Simulation summary

WC run on Pt3RhSb8 (No. 148), neutral Sb vacancy (next to 3 Pt and 1 Sb), 24-atom cell finished: density of electronic states g(E) within roughly 0.4 eV on either side of the Fermi level = 0.449 states/eV per atom
BEEF-vdW run on Ru2MnCr (No. 12) finished: density of electronic states g(E) within roughly 0.4 eV on either side of the Fermi level = 1.122 states/eV per atom, spin polarization near the Fermi level = 66.78 %, largest atomic spin magnetic moment = 3.019 μ_B
BEEF-vdW run on Ga3AuTi4 (No. 123) finished: density of electronic states g(E) within roughly 0.4 eV on either side of the Fermi level = 0.811 states/eV per atom
DFT-LDA run on Zn5Cu2Rh (No. 12), neutral Zn vacancy (next to 4 Cu, 2 Rh and 6 Zn), 32-atom cell finished: density of electronic states g(E) within roughly 0.4 eV on either side of the Fermi level = 0.286 states/eV per atom